Simulation summary

With SevenNet-0+D3(BJ) (machine-learned potential), we obtain for C9H14F6N2O4 (P2_1) (remark: without LO-TO splitting) a maximum zone-center phonon frequency (no LO-TO splitting) of 3042 cm-1.
Calculations on ordered NbPtGe0.5Si0.5 (Pmc2_1) with PET-OMat-S (machine-learned potential) (remark: without LO-TO splitting) yield a maximum zone-center phonon frequency (no LO-TO splitting) of 404 cm-1.
Calculations on Ni2B (P63/mmc) with PBEsol (remark: without LO-TO splitting) yield a maximum zone-center phonon frequency (no LO-TO splitting) of 683 cm-1.
Calculations on Ti2FePt9 (P4/mmm) with PBEsol (remark: not the ground state; without LO-TO splitting) yield a maximum zone-center phonon frequency (no LO-TO splitting) of 254 cm-1.
Calculations on CoNi3Cu4 (Cmm2) with PBEsol (remark: without LO-TO splitting) yield a maximum zone-center phonon frequency (no LO-TO splitting) of 296 cm-1.
Calculations on C4H10Br2CuN10 (P-1) (at p = 2 GPa) with MACE-MPA-0+D3(BJ) (machine-learned potential) (remark: without LO-TO splitting) yield a maximum zone-center phonon frequency (no LO-TO splitting) of 3486 cm-1.
With PET-MAD-S 1.6 (machine-learned potential), we obtain for Nb6GaBi (Pm-3) (remark: without LO-TO splitting) a maximum zone-center phonon frequency (no LO-TO splitting) of 221 cm-1.
With PET-OMat-S (machine-learned potential), we obtain for SnZn4Se5 (I4/mmm) (remark: without LO-TO splitting) a maximum zone-center phonon frequency (no LO-TO splitting) of 173 cm-1.
Calculations on Tl2TeCl4I2 (I4/m) with vdW-DF3-opt1 (remark: without LO-TO splitting) yield a maximum zone-center phonon frequency (no LO-TO splitting) of 258 cm-1.
With PET-MAD-S 1.6 (machine-learned potential), we obtain for NaIF6 (R-3m) (remark: without LO-TO splitting) a maximum zone-center phonon frequency (no LO-TO splitting) of 581 cm-1.
With rVV10, we obtain for C13H16Ru (P-1) (at 6 GPa) (remark: without LO-TO splitting) a maximum zone-center phonon frequency (no LO-TO splitting) of 3197 cm-1.
With SevenNet-l3i5+D3(BJ) (machine-learned potential), we obtain for Ca4PdS6 (R-3c) (remark: without LO-TO splitting) a maximum zone-center phonon frequency (no LO-TO splitting) of 292 cm-1.